DFT results

| crystal | case | theory | remark | reverse barrier (from the adsorbed products) [eV] |
|---|---|---|---|---|
| GaN(10-10), with one F on each top Ga and one H on each top N | etch step *Ga + *NH2 + HF(g) → *Ga-F + NH3(g) (HF turning NH2 into NH3; once the site has reacted with 1 HF), 0.99 nm² cell | RPBE//r2SCAN+rVV10 | not checked against measurements; a higher saddle may lie on the way; the saddle covers only a later part of the step; the saddle covers only part of the step | 1.05 |